1. Sc2O2(SO4) (I-42m): r²SCAN E_form -2.75 eV atom⁻¹
2. sodium triborate (C2221): r2SCAN+rVV10 E_form -2.56 eV atom⁻¹; vs measured: NaB3O5 (monoclinic, P21/c): formation enthalpy = -2299.1 kJ/mol (298 K)
3. ZrTi2N3I3 (Pmmn): r2SCAN+rVV10 E_form -1.47 eV atom⁻¹
4. HfSiS (Pnma): r²SCAN E_form -1.00 eV atom⁻¹
5. RbWF7 (R3m): GGA-PBE E_form -2.76 eV atom⁻¹
6. MnPtGe (Pnma), no spin: r²SCAN E_form 0.11 eV atom⁻¹
7. TlBS3 (P21/c): r²SCAN E_form -0.45 eV atom⁻¹
8. Li10Cu2BN5 (R-3m): HSE E_form -0.48 eV atom⁻¹
9. lithium aluminum diselenide (I-42d): r²SCAN E_form -1.27 eV atom⁻¹
10. CsBeF3 (Pnma): HSE E_form -3.28 eV atom⁻¹
11. La2Ni9Zn2Al6 (R-3m): r²SCAN E_form -0.51 eV atom⁻¹
12. bct5 Si (I4/mmm): r²SCAN E_form 0.37 eV atom⁻¹
13. Y3Tl (Pm-3m): r²SCAN E_form -0.25 eV atom⁻¹
14. K2Mn3P3 (Imm2): r²SCAN E_form -0.49 eV atom⁻¹
15. Li5BiI2 (P3m1): r2SCAN+rVV10 E_form -0.94 eV atom⁻¹
16. Li5CoN3 (C2/m): r²SCAN E_form -0.42 eV atom⁻¹
17. Cs3CuRhO5 (C2/m): r²SCAN E_form -1.19 eV atom⁻¹
18. TlCuFe2S4 (Cm): r²SCAN E_form -0.50 eV atom⁻¹
19. Mg2Re2Si2C (I4/mmm): r²SCAN E_form 0.04 eV atom⁻¹
20. nickel(IV) oxide (Pa-3): r2SCAN+rVV10 E_form -0.79 eV atom⁻¹
21. Li3Al2H8(BH4) (P1): r²SCAN E_form -0.24 eV atom⁻¹
22. KMn2PTe (I4mm): r2SCAN+rVV10 E_form -0.77 eV atom⁻¹
23. GaOI (P4/nmm): r2SCAN+D4 E_form -1.28 eV atom⁻¹
24. LiVH2 (C2/m): r²SCAN E_form -0.27 eV atom⁻¹